Computed values

HSE06 gives the (101) surface of Ta2Nb2Ru in I4/mmm (9.4 Å film) a calculated bandgap of 0.00 eV.